With HSE, we obtain for Ca₂Sr₂Sb₂Se (I4/mmm) (on the lattice of Ba2Ca2Sb2Se) an effective mass of electrons of 0.13 m_e.
With GGA-PBEsol, we obtain for ordered RbInAs₀.₇₅P₀.₂₅ (P1) (on the lattice of K4In4As3P) (remark: doubtful) an effective mass of electrons of 0.33 m_e.
With GGA-PBEsol, we obtain for SrH₂F₄ (Fddd) an effective mass of electrons of 0.56 m_e.
With GGA-PBEsol, we obtain for Rb4CdAs2 (R-3m) an effective mass of electrons of 0.23 m_e.
Calculations on thoreaulite (SnTa₂O₆) with GLLB-SC (remark: doubtful) yield an effective mass of electrons of 1.74 m_e.
With r²SCAN, we obtain for MgSiN2 (Cm) (remark: doubtful) an effective mass of electrons of 0.62 m_e.
With HSE06+D3, we obtain for C₅H₅FIN (P2₁/m) (at 4.5 GPa) an effective mass of electrons of 1.08 m_e.
Calculations on Sr₅B₃O₉F (Cm) with r²SCAN yield an effective mass of electrons of 0.53 m_e.